DFT results

formula & method & remark & result \\
\hline
the reaction cyclo[C(CH3)CH2CH2CH2CH]* → cyclo[C(CH3)CH2CH2CHCH]* + H* on Ru(0001) & optB88-vdW//rev-vdW-DF2 & the same calculation in rev-vdW-DF2 missed its lab check & energy barrier for the surface reaction from the adsorbed initial state 0.31 eV; TS energy vs. gas-phase reactant -1.08 eV \\
reaction MoCp2Cl2* → MoCpCl2* + (Cp)* on Mo(110) & rev-vdW-DF2 & this method missed its lab check; the path may rise further; it probably has a faster way to split; only an estimate, as no saddle converged; further bonds break past the saddle & energy barrier for the surface reaction from the adsorbed initial state 0.10 eV; TS energy vs. gas-phase reactant -3.18 eV \\
the reaction CC(CF3)O* → CF3CO* + C* on Rh(111) & optB88-vdW//rev-vdW-DF2 & the same calculation in rev-vdW-DF2 missed its lab check & energy barrier for the surface reaction from the adsorbed initial state 0.71 eV \\
IrF$_4$* → IrF$_3$* + F* on Ir(111) & RPBE//rev-vdW-DF2 & - & energy barrier for the surface reaction from the adsorbed initial state 0.32 eV \\